PBEsol run on Ga3 In3 P4 Sb2 (P1, #1), neutral antisite Sb on the Ga sublattice (Sb_Ga) (next to 1 In, 1 P and 2 Sb), 36-atom host supercell finished: near-Fermi-level density of states (DOS, window half-width ≈ 0.4 eV) = 0.137 states/eV per atom